MnCrPt6 [P4/mmm] by LDA (VWN) => electronic DOS in a window of about ±0.4 eV centered on the Fermi energy 1.022 states/eV per atom, spin polarisation in the vicinity of the Fermi level 53.10 %, maximum spin magnetic moment on a single atom 3.643 μ_B